First-principles data

With DFT (r2SCAN), we obtain for the (10-11) surface of MnSn (P6/mmm) (4.2 Å film) a computed bandgap energy of 0.00 eV. With r2SCAN+rVV10, we obtain for a MgLaIrSi2(100) slab (I-4m2) (thickness t = 8.2 Å) a computed bandgap energy of 0.00 eV.